- rutile SnO2 (P42/mnm), (110) surface, 13.5 Å film: rigid-ion Morse (force field) surface energy σ 1.90 J/m2
- alpha-Ca (110), 5.9 Å thick film: PBE+D3(BJ) DOS within ~0.2 eV of EF 1.603 states/eV per atom